First-principles data

We ran PET-OMAD-S (machine-learned potential) on CaHfPt₂Al (I-4m2) (remark: without LO-TO splitting) and found that its highest phonon wavenumber at q = 0 (without LO–TO splitting) is 296 cm⁻¹.